Calculated properties

Formula; Symmetry; Theory; Result
YTa₂CrC₄; Cmcm, No. 63; DFT (r2SCAN); "Y 4d electron count per atom (filled states) 1.9; Ta 5d electron count per atom (filled states) 3.6; Cr 3d electron count per atom (filled states) 5.0; chromium 3d band centre (filled states only, Fermi level at zero) -3.46 eV; C 2p electron count per atom (filled states) 3.3; carbon 2p band centre (filled states only, Fermi level at zero) -3.82 eV"
Li₂TiIr₂ZnGa₂; P4̄m2, No. 115; DFT (r2SCAN); "Ti 3d electron count per atom (filled states) 2.8; titanium 3d band centre (filled states only, Fermi level at zero) -2.21 eV; Ir 5d electron count per atom (filled states) 8.2; iridium 5d band centre (filled states only, Fermi level at zero) -3.02 eV; Zn 3d electron count per atom (filled states) 10; zinc 3d band centre (filled states only, Fermi level at zero) -7.46 eV"
Tl3RhO6; R-3; DFT (r2SCAN); "O 2p electron count per atom (filled states) 4.9; oxygen 2p band centre (filled states only, Fermi level at zero) -3.48 eV"
Zr₂Pd₂Sn; P4/mbm, No. 127; DFT (r2SCAN); "Zr 4d electron count per atom (filled states) 3.0; zirconium 4d band centre (filled states only, Fermi level at zero) -2.59 eV; Pd 4d electron count per atom (filled states) 9.2; palladium 4d band centre (filled states only, Fermi level at zero) -4.07 eV; Sn 5s electron count per atom (filled states) 1.4; tin 5s band centre (filled states only, Fermi level at zero) -8.01 eV"
NiIr2Zn5; I4/mmm; DFT (r2SCAN); "Ni 3d electron count per atom (filled states) 9.1; nickel 3d band centre (filled states only, Fermi level at zero) -1.65 eV; Ir 5d electron count per atom (filled states) 8.6; iridium 5d band centre (filled states only, Fermi level at zero) -2.89 eV; Zn 3d electron count per atom (filled states) 10; zinc 3d band centre (filled states only, Fermi level at zero) -7.64 eV"
Nb2InC; R-3m; DFT (r2SCAN); "Nb 4d electron count per atom (filled states) 4.1; niobium 4d band centre (filled states only, Fermi level at zero) -3.17 eV; In 5s electron count per atom (filled states) 1.1; indium 5s band centre (filled states only, Fermi level at zero) -6.08 eV; In 5p electron count per atom (filled states) 2.2; indium 5p band centre (filled states only, Fermi level at zero) -3.33 eV"
Ni₁₂GaGe₃; P4/mmm, No. 123; DFT (r2SCAN); "Ge 4s electron count per atom (filled states) 1.5; germanium 4s band centre (filled states only, Fermi level at zero) -9.78 eV; Ge 4p electron count per atom (filled states) 3.0; germanium 4p band centre (filled states only, Fermi level at zero) -4.97 eV"
Sc₄Ni₂RhGa; R3̄m, No. 166; DFT (r2SCAN); "Ga 4s electron count per atom (filled states) 1.3; gallium 4s band centre (filled states only, Fermi level at zero) -6.75 eV; Ga 4p electron count per atom (filled states) 2.8; gallium 4p band centre (filled states only, Fermi level at zero) -2.39 eV"
Tl8Pb; I4/mmm; DFT (r2SCAN); "Tl 6s electron count per atom (filled states) 1.6; thallium 6s band centre (filled states only, Fermi level at zero) -5.74 eV; Tl 6p electron count per atom (filled states) 1.4; thallium 6p band centre (filled states only, Fermi level at zero) -3.26 eV; Pb 6s electron count per atom (filled states) 1.7; lead 6s band centre (filled states only, Fermi level at zero) -8.15 eV"
MnTeO₂; R3̄m, No. 166; r²SCAN+U; "Mn 3d electron count per atom (filled states) 5.1; manganese 3d band centre (filled states only, Fermi level at zero) -3.04 eV; Te 5s electron count per atom (filled states) 1.7; tellurium 5s band centre (filled states only, Fermi level at zero) -10.57 eV; Te 5p electron count per atom (filled states) 2.9; tellurium 5p band centre (filled states only, Fermi level at zero) -4.21 eV"
Hf₅Sn₃Se; P6₃/mcm, No. 193; DFT (r2SCAN); "Hf 5d electron count per atom (filled states) 3.2; hafnium 5d band centre (filled states only, Fermi level at zero) -2.52 eV; Sn 5s electron count per atom (filled states) 1.3; tin 5s band centre (filled states only, Fermi level at zero) -8.41 eV; Sn 5p electron count per atom (filled states) 3.0; tin 5p band centre (filled states only, Fermi level at zero) -3.26 eV"
La₅Ni₂Au; I4/mcm, No. 140; DFT (r2SCAN); "La 5d electron count per atom (filled states) 2.3; lanthanum 5d band centre (filled states only, Fermi level at zero) -1.55 eV; La 4f electron count per atom (filled states) 0.2; lanthanum 4f band centre (filled states only, Fermi level at zero) -1.32 eV; Ni 3d electron count per atom (filled states) 8.8; nickel 3d band centre (filled states only, Fermi level at zero) -1.96 eV"
Y2CuInTe4; Cmcm; r²SCAN+rVV10; "Y 4d electron count per atom (filled states) 1.9; Cu 3d electron count per atom (filled states) 9.8; Cu 3d-band center vs. VBM (occupied states) -2.56 eV; In 5s electron count per atom (filled states) 1.9; In 5s-band center vs. VBM (occupied states) -3.61 eV; In 5p electron count per atom (filled states) 1.1"
C₁₀H₈Cl₂O₄; P1̄, No. 2; r²SCAN+rVV10; "C 2p electron count per atom (filled states) 2.6; C 2p-band center vs. VBM (occupied states) -4.92 eV; H 1s electron count per atom (filled states) 0.7; H 1s-band center vs. VBM (occupied states) -4.97 eV; O 2p electron count per atom (filled states) 4.3; O 2p-band center vs. VBM (occupied states) -3.50 eV"
NH₄Sb₄F₁₃; I4̄, No. 82; DFT (r2SCAN); "N 2p electron count per atom (filled states) 4.2; N 2p-band center vs. VBM (occupied states) -6.64 eV; H 1s electron count per atom (filled states) 0.4; H 1s-band center vs. VBM (occupied states) -6.65 eV; Sb 5s electron count per atom (filled states) 1.7; Sb 5s-band center vs. VBM (occupied states) -4.81 eV"
YTaO2(TeO3)2; Cmce; DFT (r2SCAN); "Te 5p electron count per atom (filled states) 1.9; Te 5p-band center vs. VBM (occupied states) -4.71 eV; O 2p electron count per atom (filled states) 4.9; O 2p-band center vs. VBM (occupied states) -2.97 eV"